First-principles data

We ran transition-state theory on optB88-vdW//r2SCAN+rVV10 on the reaction Ru(tmm)(CO)3 → C7H5O3Ru* + H* (by C-H scission; Ru(tmm)(CO)3 = tricarbonyl(trimethylenemethane)ruthenium) on Cu₂O(100) with a bridging OH density of 5.6 nm⁻², as a model of the native oxide on Cu (1.43 nm² periodic slab, gas held at 10 Pa) (remark: r2SCAN+rVV10 missed its lab check on sticking probabilities; a lower path may exist; with estimated vibrations) and found that its log10 k_fwd (k_fwd in s⁻¹, adsorbed reactant) at 250 °C is -2.1.

We ran DD-r2SCAN + one-dimensional multiphonon theory with HSE06 coupling on Ca replacing Si in 4H-silicon carbide in P6₃mc (quasi-cubic Si site, spin moment 1 μB in charge state -1 and 0 μB in charge state -2) (remark: other routes probably dominate; such values missed their lab check badly, and real capture can be far faster) and found that its σ_n (direct multiphonon, 300 K, q = -1) is 3.1e-23 cm².

When the gas-phase adduct of Ga(C₂H₅)₃ with CH₃OH preceding protonolysis to Ga(C₂H₅)₂(CH₃O) and C₂H₆ (spin multiplicity 1) is calculated with ωB97X-D3(BJ), the H–C separation for the bond created by the reaction is 3.10 Å and the Mayer bond order (MBO) of the H–C bond created during the reaction is 0.00.

When the polar dissociation of an isolated BFI₂ molecule to BFI⁺ and I⁻ by electron impact is calculated with B2GP-PLYP-D3(BJ)//ωB97X-D3(BJ) (remark: not checked against measurements), the thermodynamic energy threshold E_thr at 0 K is 7.81 eV.

When interstitial Fe in alpha-quartz SiO2 in P3221 (charge +2, spin 2, about C1 symmetry, nucleus: O with 2 Si at 1.66 to 1.67 Å and 1 Fe at 2.25 Å, 2.25 Å from the atom with the most spin) is calculated with r2SCAN on HSE06 geometries, the spin-up minus spin-down electron count in the atom's Voronoi cell is 0.046 electrons.

We ran r2SCAN+rVV10 on the reaction O-H* + HfCl4 → O-HfCl3* + HCl at a full inhibitor layer of ethanol (bound by EtOH + OH* → C2H5O* + H2O; 5.4 per nm²), less one molecule per cell, on a-Al₂O₃ (7.2 OH/nm²) (simulation cell cross-section 1.11 nm²) (remark: one patch of a glass that a learned potential made; the slab has a lower form) and found that its reacting H···Cl separation at the transition state is 1.33 Å, its reacting Hf···O separation at the transition state is 2.07 Å, its reacting O···H separation at the transition state is 1.77 Å and its reacting Hf···Cl separation at the transition state is 2.85 Å.

When the reaction BCl3* → BCl2* + Cl* on Mo(110) is calculated with optB88-vdW//rev-vdW-DF2 (remark: the same calculation in rev-vdW-DF2 missed its lab check), the activation barrier relative to the adsorbed reactant is 0.07 eV and the apparent activation energy relative to the gas-phase reactant is -2.03 eV.

When atomic H adsorbed on Ge(111), with one H on each top Ge atom (0.80 adsorbates per nm²) is calculated with RPBE-D3//r2SCAN+rVV10 (remark: not checked against measurements; at best metastable, as a reacted form is lower in r2SCAN+rVV10; a bond of the surface opens), the adsorption energy, defined as E(adsorbate/surface) − E(surface) − E(free adsorbate) is -0.84 eV and the ΔE_ads relative to ½ H₂(g) is 1.45 eV.

We ran ωB97X-D3(BJ) on gaseous WBr3 (name: tungsten tribromide) and found that its vibrational zero-point energy is 0.065 eV.

When gaseous SnClBr (name: bromochlorotin) is calculated with r2SCAN-D4//ωB97X-D3(BJ) (remark: not checked against measurements), the first vertical ionization energy is 9.74 eV, the AIE is 9.58 eV, the vertical electron affinity is 1.47 eV, the EA (adiabatic) is 1.71 eV and the VDE of the anion is 1.81 eV.

When an In atom (neighbours O at 2.11, 2.16, 2.18, 2.20, 2.33 and 2.40 Å; nearest metal Ga at 3.17 Å; 6.76 Å from the defect) at an O vacancy holding one H (charge 0; as H on metal; the missing O was bonded to 3 Ga; nearest metals Ga at 1.8 Å, Ga at 2.1 Å, Ga at 2.3 Å, Ga at 3.2 Å and Ga at 3.3 Å) in non-crystalline In-Ga oxide of metal composition In:Ga = 1:5 is calculated with r²SCAN (remark: not checked against measurements; a learned potential made the glass; it may ionize in a larger cell; this method's Ga and In couplings were 30 to 70% too small in two measured radicals; the isotropic part lacks core polarization; this form is never the stable one in HSE06), the ¹¹⁵In Fermi contact hyperfine coupling is 35.5 MHz, the weakest principal hyperfine coupling to the indium-115 nucleus is 35.2 MHz, the ¹¹⁵In A-tensor principal value (middle by absolute value) is 35.5 MHz and the ¹¹⁵In hyperfine interaction along the principal axis of strongest coupling is 35.9 MHz.

When gas-phase CoF₂ fragmenting into CoF and atomic fluorine is calculated with CCSD(T)//ωB97X-D3(BJ) (remark: not checked against measurements; a ground state's spin is unsure), the energy required to break the bond at T = 0 K is 5.54 eV.

We ran RPBE on rescaled r2SCAN geometries on the bound N–vacancy pair, with the vacancy on the Sc site, in Al₃Sc (scandium trialuminide) in Pm3̄m (remark: not checked against measurements) and found that its log₁₀(N_vac/N_host) for a trapped N fraction of 0.5 at T = 100 °C is -4.0, its log₁₀(N_vac/N_host) for a trapped N fraction of 0.5 at T = 400 °C is -2.6 and its log₁₀(N_vac/N_host) for a trapped N fraction of 0.5 at T = 800 °C is -2.0.

We ran optB88-vdW//rev-vdW-DF2 on Co₅B₁₆ in Pmma (remark: not checked against measurements) and found that its G_f at 200 °C (harmonic phonon calculation) is -0.145 eV per atom, its G_f at 300 °C (harmonic phonon calculation) is -0.146 eV per atom and its G_f at 400 °C (harmonic phonon calculation) is -0.148 eV per atom.

We ran HSE06-D3(BJ) on r2SCAN+rVV10 geometries on a vertical heterostructure of one InSe monolayer on one polar α-In₂Se₃-type Al₂Te₃ monolayer (1x1 on 1x1, misfit strain in the polar layer, difference between its polarization states, P toward InSe minus P away) (remark: not checked against measurements) and found that its energy change ΔE is 1.06 meV/Å^2 and its electrostatic potential step change, top minus bottom vacuum is 2.921 V.

We ran DD-RSH-CAM on a Fe interstitial in HfO₂ (hafnia) in P4₂/nmc (remark: a lower state may be missing; less sure for a partly filled d or f shell; this method missed its lab check) and found that its charge-state transition level (1+/0) referenced to the VBM is 6.86 eV and its charge-state transition level (1+/0) under the CBM is 0.46 eV.